Calculated properties

Formula  Space group  Theory  Result
cubic La₃ZnN  Pm-3m  r2SCAN+rVV10  principal component of the electric field gradient at the lanthanum site -30.9 ×10²¹ V/m²; EFG asymmetry (La) 0.00; magnitude of CQ(La) 154 MHz; highest ν_NQR(La) 32.9 MHz; principal component of the electric field gradient at the zinc site 0.00 ×10²¹ V/m²; principal component of the electric field gradient at the nitrogen site 0.00 ×10²¹ V/m²
orthorhombic Y₂ScZn  Imm2  r2SCAN  principal component of the electric field gradient at the scandium site 3.84 ×10²¹ V/m²; EFG asymmetry (Sc) 0.04; magnitude of CQ(Sc) 20.4 MHz; highest ν_NQR(Sc) 4.38 MHz; principal component of the electric field gradient at the zinc site -0.69 ×10²¹ V/m²; EFG asymmetry (Zn) 0.25
rhombohedral Hf₂Al₄C₅  R-3m  r2SCAN  principal component of the electric field gradient at the hafnium site 0.51 ×10²¹ V/m²; EFG asymmetry (Hf) 0.00; magnitude of CQ(Hf) 41.3 MHz; highest ν_NQR(Hf) 8.85 MHz
Sr3Ca12Ag  P4/mmm  r2SCAN  principal component of the electric field gradient at the silver site 2.82 ×10²¹ V/m²; EFG asymmetry (Ag) 0.00